Calculated properties

[r2SCAN+rVV10] Ti(NMe2)4 adsorbed on bare NiAl(110), coverage 1.08 per nm², intact: closest bonding distance of adsorbate Ti to surface Ni = 3.12 Å, closest bonding distance of adsorbate N to surface Al = 1.99 Å, largest adsorption-induced change in Ti-N bond length = 0.295 Å, largest adsorption-induced change in C-N bond length = 0.031 Å, largest adsorption-induced change in C-H bond length = -0.012 Å